r²SCAN predicts that an In atom (bonded to 6 O; to 5 O without the defect; 3.02 Å from the defect) at interstitial H (charge -1; as a hydroxyl; nearest metals In at 2.6 Å, Zn at 2.6 Å, Ga at 2.7 Å, Ga at 2.8 Å and In at 3.0 Å) in amorphous InGaZnO4 (remark: such values missed their lab check, which had only other elements; a learned potential made the glass; metals trap two of the electrons, and in HSE06 such forms are almost never as stable as charge +1; includes a lasting rearrangement of the glass) has a C_Q (e²qQ/h) of ¹¹⁵In of -321 MHz and a quadrupolar asymmetry parameter η_Q of 0.61.